DFT results

[RPBE] isolated Co adatom on Co(0001) with in-surface Bi at a concentration of 1/4 ML (remark: the adatom is metastable, as it's lower once it enters or rearranges the surface; the added element's arrangement is assumed): energy change on exchange with a surface atom = -1.591 eV
[r²SCAN+rVV10] single Mo adatom on a single pseudomorphic layer of Ir on Cu(111) (remark: the added element's arrangement is assumed): energy change on exchange with a surface atom = 0.208 eV
[DFT (PBEsol)] isolated Ru adatom on Ru(0001) with in-surface Mg at a concentration of 1/4 ML (remark: the added element's arrangement is assumed): energy change on exchange with a surface atom = -1.277 eV
[r²SCAN+rVV10] Cu monomer on W(110) with a quarter of the first-layer atoms replaced by Bi (remark: the adatom is metastable, as it's lower once it enters or rearranges the surface; probably depends on the cell's size; the added element's arrangement is assumed): energy change on exchange with a surface atom = -1.185 eV
[r²SCAN+rVV10] W monomer on Mo(110) with a quarter of the first-layer atoms replaced by In (remark: the added element's arrangement is assumed): energy change on exchange with a surface atom = -1.741 eV
[r²SCAN+rVV10] Mo monomer on Ta(110) with a quarter of the first-layer atoms replaced by Sb (remark: the adatom is metastable, as it's lower once it enters or rearranges the surface; the adatom is partly embedded, or the surface buckles under it; the added element's arrangement is assumed): energy change on exchange with a surface atom = -2.275 eV
[r²SCAN+rVV10] one Ir ad-atom on Ir(111) covered by 1.0 ML of pseudomorphic Cu (remark: the added element's arrangement is assumed): energy change on exchange with a surface atom = -1.708 eV
[r²SCAN+rVV10] Ni monomer on Al(111): energy change on exchange with a surface atom = -1.169 eV